Computed values

S8 Ti1 V3 in Immm, no. 71 | HSE06 (remark: doubtful: it includes the strain energy of another functional's geometry) | formation energy -0.89 eV atom⁻¹
MgGeSbAs in I212121 | LDA | formation energy -0.12 eV atom⁻¹
Ga4 Li1 Mg1 Rh8 Zn2 in I4/mmm, no. 139 | PBEsol | formation energy -0.60 eV atom⁻¹
Ge4 Pd3 Ru1 in Pm, no. 6 | optPBE-vdW | formation energy -0.35 eV atom⁻¹
Ca1 Pb1 S4 Sn2 in Imma, no. 74 | PBEsol | formation energy -0.89 eV atom⁻¹
silver(II) trifluoromethanesulfonate (AgC2S2O6F6) in P-1, no. 2 | SevenNet-0 (machine-learned potential) (remark: doubtful: it includes the strain energy of another functional's geometry) | formation energy -1.24 eV atom⁻¹
In2Ga3P4As in Imm2 | MACE-MPA-0 (machine-learned potential) | formation energy -0.32 eV atom⁻¹
Cs2SnBr4I2 in I4/mmm | PBEsol | formation energy -1.31 eV atom⁻¹